Simulation summary

Calculations on Ni4GdBaSi4 [P4/mmm] with DFT (r2SCAN) yield a ⟨γ⟩_Wulff of 1.22 J/m², a percentage area of the main crystallographic form in the equilibrium habit of 27 %, a flatness of the Wulff construction of 1.47, a particle elongation (Gibbs–Wulff construction) of 1, a particle sphericity from the Wulff construction of 0.93 and a 5 nm particle formation energy of -0.490 eV per atom.

Calculations on Zr2O [P6_3/mmc] with DFT (r2SCAN) yield a ⟨γ⟩_Wulff of 1.43 J/m², a percentage area of the main crystallographic form in the equilibrium habit of 37 %, a flatness of the Wulff construction of 1.75, a particle elongation (Gibbs–Wulff construction) of 1, a particle sphericity from the Wulff construction of 0.89 and a 5 nm particle formation energy of -1.563 eV per atom.

With r²SCAN+rVV10, we obtain for VCs3Te4 [Pnma] a ⟨γ⟩_Wulff of 0.24 J/m², a percentage area of the main crystallographic form in the equilibrium habit of 34 %, a flatness of the Wulff construction of 1.04, a particle elongation (Gibbs–Wulff construction) of 1.06, a particle sphericity from the Wulff construction of 0.95 and a 5 nm particle formation energy of -0.910 eV per atom.

With r²SCAN+rVV10, we obtain for beta-TeO2 [Pbca] a ⟨γ⟩_Wulff of 0.42 J/m², a percentage area of the main crystallographic form in the equilibrium habit of 44 %, a flatness of the Wulff construction of 1.96, a particle elongation (Gibbs–Wulff construction) of 1.64, a particle sphericity from the Wulff construction of 0.81 and a 5 nm particle formation energy of -1.055 eV per atom.

Calculations on Cu6Ni30Ta6KTe6 [Cmmm] with r²SCAN+rVV10 yield a ⟨γ⟩_Wulff of 0.55 J/m², a percentage area of the main crystallographic form in the equilibrium habit of 80 %, a flatness of the Wulff construction of 7.21, a particle elongation (Gibbs–Wulff construction) of 1, a particle sphericity from the Wulff construction of 0.51 and a 5 nm particle formation energy of -0.126 eV per atom.

With DFT (r2SCAN), we obtain for Si3N4 [C2/m] a ⟨γ⟩_Wulff of 1.83 J/m², a percentage area of the main crystallographic form in the equilibrium habit of 41 %, a flatness of the Wulff construction of 1.65, a particle elongation (Gibbs–Wulff construction) of 1.04, a particle sphericity from the Wulff construction of 0.86 and a 5 nm particle formation energy of -0.999 eV per atom. Experiment gives Si3N4 (phase not stated) a mean surface energy of 1.8 J/m² (clean powder surface).

Calculations on V5O9 [P-1] with DFT (r2SCAN) yield a ⟨γ⟩_Wulff of 0.72 J/m², a percentage area of the main crystallographic form in the equilibrium habit of 34 %, a flatness of the Wulff construction of 1.5, a particle elongation (Gibbs–Wulff construction) of 1.13, a particle sphericity from the Wulff construction of 0.87 and a 5 nm particle formation energy of -2.501 eV per atom.

With r²SCAN+rVV10, we obtain for HgTa7TeSe [P4/nmm] a ⟨γ⟩_Wulff of 0.66 J/m², a percentage area of the main crystallographic form in the equilibrium habit of 74 %, a flatness of the Wulff construction of 5.66, a particle elongation (Gibbs–Wulff construction) of 1, a particle sphericity from the Wulff construction of 0.58 and a 5 nm particle formation energy of -0.064 eV per atom.

Calculations on Mn6CsGe2 [P4/mmm] with DFT (r2SCAN) yield a ⟨γ⟩_Wulff of 0.56 J/m², a percentage area of the main crystallographic form in the equilibrium habit of 57 %, a flatness of the Wulff construction of 3.14, a particle elongation (Gibbs–Wulff construction) of 1, a particle sphericity from the Wulff construction of 0.75 and a 5 nm particle formation energy of 0.061 eV per atom.

Calculations on Zr3KN4 [R-3m] with r²SCAN+rVV10 yield a ⟨γ⟩_Wulff of 1.14 J/m², a percentage area of the main crystallographic form in the equilibrium habit of 61 %, a flatness of the Wulff construction of 1.88, a particle elongation (Gibbs–Wulff construction) of 1, a particle sphericity from the Wulff construction of 0.80 and a 5 nm particle formation energy of -1.551 eV per atom.

With r²SCAN+rVV10, we obtain for Sc5Te7 [P2_1/m] a ⟨γ⟩_Wulff of 0.42 J/m², a percentage area of the main crystallographic form in the equilibrium habit of 44 %, a flatness of the Wulff construction of 2.01, a particle elongation (Gibbs–Wulff construction) of 1.03, a particle sphericity from the Wulff construction of 0.79 and a 5 nm particle formation energy of -1.293 eV per atom.

Calculations on Cr3TeSe3 [P63/m] with DFT (r2SCAN) yield a ⟨γ⟩_Wulff of 0.34 J/m², a percentage area of the main crystallographic form in the equilibrium habit of 53 %, a flatness of the Wulff construction of 1, a particle elongation (Gibbs–Wulff construction) of 1.9, a particle sphericity from the Wulff construction of 0.89 and a 5 nm particle formation energy of -0.564 eV per atom.